Calculated properties

| compound | symmetry | theory | effective mass of electrons [m_e] |
|---|---|---|---|
| Ge8SSe3Te4 | Pm, no. 6 | GLLB-SC | 0.25 |